We ran harmonic transition-state theory on RPBE//rev-vdW-DF2 on the reaction H2O* → OH* + H* on Ru(10-15) precovered with 2.4 Me-amd per nm² (1.69 nm² cell, Me-amd: N,N'-dimethylacetamidinate) (remark: any barrier to entering the layer is left out) and found that its log10 of the reaction probability per collision from the gas (300 °C, if the layer doesn't block it) is -7.3.